Computed values

Formula; Symmetry; System; Theory; Remark; Result
the reaction N2H4* + Cl* → NH2NH* + HCl* on Ru(0001) precovered with 6.9 Cl per nm²; -; 1.02 nm² cell; rev-vdW-DF2; "not checked against measurements; an adsorbed state may be short-lived"; energy of reaction with all species adsorbed separately 1.07 eV
Sc-doped wurtzite AlN (41.7% of cations replaced), dopants in full columns along [0001]; -; zero stress, Al28Sc20N48 supercell, homogeneous polarization switching via the layered hexagonal phase; DFT (PBEsol); not checked against measurements; "polarisation switching barrier 39.5 meV per formula unit; energy of the switched state relative to the initial state, with the dopant sites unchanged -0.1 meV per formula unit"
polar o-ZrO2 with 3.12% of the cations replaced by Mg and 1.56% of the O sites left vacant as compensation; -; ε = -2% (biaxial), (001) film, Zr31MgO63 SQS supercell, uniform P reversal, spacer and polar layers trading places; r2SCAN meta-GGA; not checked against measurements; "polarisation switching barrier 46.8 meV per formula unit; energy of the switched state relative to the initial state, with the dopant sites unchanged 25.0 meV per formula unit; spontaneous polarization Ps (half the switched charge along c) 54.4 μC/cm2"
the reaction CCHCHCHC* → CHCHCHC* + C* on Rh(111); -; -; r2SCAN+rVV10//rev-vdW-DF2; "not checked against measurements; the slab's lower magnetic state isn't used"; energy of reaction with all species adsorbed separately 0.44 eV
the gas-phase dissociative ionization e⁻ + 1-C6H12 → CH2CHCH2CH2⁺ (rearranged) + C2H5 + 2 e⁻; -; parent molecule: 1-hexene; ωB97M-V//ωB97X-D3(BJ); -; thermochemical threshold at 0 K 10.28 eV
amorphous InGaZnO4 quenched at 270 K/ps; -; "In atom (bonded to 6 O; 3.97 Å from the defect) at an O vacancy holding one H (charge -1; as H on metal; the missing O was bonded to 2 In and 2 Ga; nearest metals Ga at 1.8 Å, Ga at 2.3 Å, In at 2.5 Å, Zn at 3.4 Å and In at 3.5 Å)"; LAK on r2SCAN geometries; "such values missed their lab check, which had only other elements; a learned potential made the glass; the structure isn't a minimum in HSE06; it may ionize in a larger cell; metals trap two of the electrons, and in HSE06 such forms are almost never as stable as charge +1; includes a lasting rearrangement of the glass"; QCC C_Q for In-115 235 MHz
copper dialuminide; I4/mcm, tetragonal; free-standing 1.84 nm thick (110) film, 17-layer slab, Al-terminated on both sides, outermost Al–Al interlayer spacing 1.35 Å before relaxation, ordered O adlayer on the top surface at 4.9 atoms/nm²; PBEsol on rescaled r2SCAN geometries; -; N(EF) per atom of the conductor 0.342 states/(eV atom)
wurtzite-structure Al0.75Sc0.25N with 18.8% cation-site occupancy by zirconium and 6.25% charge-compensating metal-site vacancies; -; zero stress, one Al24Sc12Zr9N48 special quasirandom structure (SQS); DFT-LDA; the same calculation in r2SCAN+rVV10 missed its lab check; "optical dielectric constant normal to the c-axis 6.11; out-of-plane optical dielectric constant (parallel to c) 6.66"